Crystal & Symmetry & System & Functional & Remark & ¹⁷⁷Hf HFC principal value A$_{ii}$ (lowest in magnitude) [MHz] & Intermediate-magnitude principal value of the ¹⁷⁷Hf hyperfine tensor [MHz] & Largest-magnitude principal value of the ¹⁷⁷Hf hyperfine tensor [MHz] \\
\hline
monoclinic hafnium oxide & #14 & $\mathrm{Ti_{Hf}}$-$\mathrm{Mg_{Hf}}$ complex, charge -1, spin 1/2, about C1 symmetry, nucleus: Hf with 7 O at 2.05 to 2.23 Å, 2.23 Å from the atom with the most spin & HSE06 & this charge is never the stable one; the isotropic part lacks core polarization & -16.1 & -16.9 & -18.2 \\
baddeleyite (zirconia) & - & $\mathrm{Nb_{Zr}}$-$\mathrm{Hf_{Zr}}$ complex, charge -1, spin 1, about C1 symmetry, nucleus: Hf with 7 O at 2.06 to 2.25 Å, part of the defect, 4.06 Å from the atom with the most spin & HSE06 & hardly checked against measurements for such a metal; the isotropic part lacks core polarization & 2.18 & 2.21 & 2.99 \\
HZO & #7 & $\mathrm{Y_{Hf}}$-$\mathrm{Ti_{Hf}}$ complex, polar orthorhombic phase, Hf and Zr in alternate (001) planes, charge 0, spin 1/2, about C1 symmetry, nucleus: Hf with 7 O at 2.09 to 2.21 Å, 2.13 Å from the atom with the most spin & HSE06 & hardly checked against measurements for such a metal; a lower, rearranged state exists; the isotropic part lacks core polarization & -16.5 & -16.6 & -18.1 \\
zircon-type hafnium silicate & - & $\mathrm{La_{Hf}}$-$\mathrm{La_{Hf}}$ complex, charge -1, spin 1/2, about C2h symmetry, nucleus: Hf with 8 O at 2.07 to 2.33 Å, 4.51 Å from the atom with the most spin, mean of 2 alike & HSE06 & the isotropic part lacks core polarization & -2.22 & 2.33 & -2.93 \\